orthorhombic AuPd4In (space group Cmmm, No. 65)
functional: r²SCAN+rVV10
density of states within about 0.2 eV of the Fermi energy: 0.378 states/eV per atom

monoclinic TaHfW4 (space group C2/m, No. 12)
functional: r2SCAN
density of states within about 0.2 eV of the Fermi energy: 0.599 states/eV per atom

monoclinic Sr2MoAgO6 (space group C2/m, No. 12), at the lattice parameters of Ba2MoAgO6
functional: SCAN
density of states within about 0.2 eV of the Fermi energy: 0.456 states/eV per atom

rhombohedral Al5N3PAs (space group R3m, No. 160), at 15 gigapascals
functional: HSE06
density of states within about 0.2 eV of the Fermi energy: 0.105 states/eV per atom

AuCd-type MoPt, [100] axis strained uniaxially by +0.5%
functional: MS0
density of states within about 0.2 eV of the Fermi energy: 0.607 states/eV per atom
mean Fermi speed: 4.191 10⁵ m/s
E_strain: 0.631 meV/atom
uniaxial stress σ (positive in tension): 2.725 GPa

monoclinic ZrTa3C4 (space group C2/m, No. 12)
functional: r2SCAN
density of states within about 0.2 eV of the Fermi energy: 0.284 states/eV per atom

hexagonal Pd5Ni (space group P-62m, No. 189)
functional: MS-PBEl
density of states within about 0.2 eV of the Fermi energy: 1.249 states/eV per atom
spin polarization near the Fermi level: -51.03 %
maximum local spin moment: 1.191 μB

TaV5Rh2 (space group P-4m2), -2% biaxial strain in the (001) plane
functional: BEEF-vdW
remark: doubtful: the average over energy may be far from the value at the Fermi level itself, and can even change the other way
density of states within about 0.2 eV of the Fermi energy: 0.878 states/eV per atom

orthorhombic FeCo5 (space group Cmmm, No. 65)
functional: HISS
density of states within about 0.2 eV of the Fermi energy: 0.253 states/eV per atom
spin polarization near the Fermi level: -18.64 %
maximum local spin moment: 3.546 μB

TiPt2Al4 (space group R-3m)
functional: WC
density of states within about 0.2 eV of the Fermi energy: 0.559 states/eV per atom
spin polarization near the Fermi level: 55.77 %
maximum local spin moment: 0.555 μB

rhombohedral Rh2CoPtAl4 (space group R-3m, No. 166)
functional: rev-vdW-DF2
density of states within about 0.2 eV of the Fermi energy: 0.492 states/eV per atom
spin polarization near the Fermi level: 19.78 %
maximum local spin moment: 0.656 μB

monoclinic TaCo (space group P2_1/m, No. 11)
functional: r2SCAN
density of states within about 0.2 eV of the Fermi energy: 0.417 states/eV per atom
mean Fermi speed: 2.996 10⁵ m/s
G_Hill: 101.8 GPa
Hill-averaged Young's modulus: 268.6 GPa
VRH Poisson's ratio: 0.319
longitudinal sound velocity v_l (polycrystalline): 5.206 km s⁻¹

monoclinic RhPd2Pt2 (space group C2/m, No. 12)
functional: LDA
density of states within about 0.2 eV of the Fermi energy: 1.911 states/eV per atom

monoclinic Ag7Pb3 (space group C2/m, No. 12), at 7.5 gigapascals
functional: r²SCAN+SOC
density of states within about 0.2 eV of the Fermi energy: 0.285 states/eV per atom

Ta4VTi5 (space group P4/mmm)
functional: BEEF-vdW
density of states within about 0.2 eV of the Fermi energy: 1.984 states/eV per atom

hexagonal Co7Ag (space group P-6m2, No. 187), [11-20] axis strained uniaxially by +2.4%
functional: r2SCAN
density of states within about 0.2 eV of the Fermi energy: 0.735 states/eV per atom
spin polarization near the Fermi level: -66.05 %
maximum local spin moment: 1.858 μB

monoclinic Cu3Pd3In2SnSb (space group Pm, No. 6), (001) in-plane biaxial strain of +1.5%
functional: LDA
density of states within about 0.2 eV of the Fermi energy: 0.292 states/eV per atom

monoclinic HgTcF6 (space group C2/m, No. 12), [001]–[010] shear strain: +1.12%
functional: LDA
remark: doubtful: the average over energy may be far from the value at the Fermi level itself, and can even change the other way
density of states within about 0.2 eV of the Fermi energy: 1.515 states/eV per atom

ScRh4Ga3 (space group R-3m)
functional: r2SCAN
density of states within about 0.2 eV of the Fermi energy: 0.286 states/eV per atom
G_Hill: 80.06 GPa
Hill-averaged Young's modulus: 211.2 GPa
C11: 302.4 GPa
C12: 146.0 GPa
C13: 131.9 GPa

trigonal SnTiSe2Te2 (space group P3m1, No. 156), at 1.5 gigapascals
functional: LDA
density of states within about 0.2 eV of the Fermi energy: 0.356 states/eV per atom

orthorhombic GaAlNBi (space group Pmn2_1, No. 31), (010) in-plane biaxial strain of +1.2%
functional: HSE06+D3(BJ)
density of states within about 0.2 eV of the Fermi energy: 0.259 states/eV per atom

Hf4TiVN4 (space group Cm)
functional: HSE06
density of states within about 0.2 eV of the Fermi energy: 0.336 states/eV per atom

monoclinic AlNi7 (space group P2/m, No. 10)
functional: BEEF-vdW
density of states within about 0.2 eV of the Fermi energy: 1.476 states/eV per atom
spin polarization near the Fermi level: -65.18 %
maximum local spin moment: 0.590 μB

hexagonal Cu6BiSn (space group P-6m2, No. 187)
functional: GAM
density of states within about 0.2 eV of the Fermi energy: 0.254 states/eV per atom

orthorhombic DyIrAl2 (space group Cmcm, No. 63)
functional: PBEsol
remark: not the ground state
density of states within about 0.2 eV of the Fermi energy: 2.161 states/eV per atom
spin polarization near the Fermi level: -74.25 %
maximum local spin moment: 4.719 μB

1T-PdSe2 (space group P-3m1, No. 164), [0001]–[1-100] shear strain: +1.2%
functional: HSE06
density of states within about 0.2 eV of the Fermi energy: 0.294 states/eV per atom
mean Fermi speed: 4.926 10⁵ m/s
E_strain: 0.145 meV/atom
shearing stress (τ): 0.237 GPa

TiCo5 (space group F-43m), +0.75% biaxial strain in the (001) plane
functional: PBEsol
density of states within about 0.2 eV of the Fermi energy: 1.251 states/eV per atom
spin polarization near the Fermi level: -67.01 %
maximum local spin moment: 1.662 μB
magnetocrystalline anisotropy energy E_MCA (positive favors an easy axis): -0.015 meV/atom
magnetocrystalline anisotropy energy density (positive for an easy axis): -0.217 MJ/m³
M_orb for the most magnetic atomic species: 0.065 μB

tetragonal Ba2AlO4 (space group I4/mmm, No. 139)
functional: r2SCAN
density of states within about 0.2 eV of the Fermi energy: 1.040 states/eV per atom
G_Hill: 42.67 GPa
Hill-averaged Young's modulus: 111.6 GPa
C11: 151.4 GPa
C12: 74.55 GPa
C13: 66.48 GPa

trigonal SnTi2Te3Se3 (space group P3m1, No. 156), at the lattice parameters of SnPd2Te3Se3
functional: HSE06+D3(BJ)
density of states within about 0.2 eV of the Fermi energy: 0.167 states/eV per atom

CaAsF (space group Cmcm)
functional: PBEsol
remark: doubtful: the k-mesh, or the interpolation on it, may be too coarse
density of states within about 0.2 eV of the Fermi energy: 0.115 states/eV per atom

Ga3AsBi2 (space group P4/mmm), on the lattice of Ga3PBi2
functional: r2SCAN
density of states within about 0.2 eV of the Fermi energy: 0.435 states/eV per atom

hexagonal Zr6SiAs2 (space group P-62m, No. 189)
functional: r2SCAN
density of states within about 0.2 eV of the Fermi energy: 0.305 states/eV per atom
G_Hill: 75.83 GPa
Hill-averaged Young's modulus: 191.3 GPa
C11: 235.4 GPa
C12: 97.29 GPa
C13: 80.36 GPa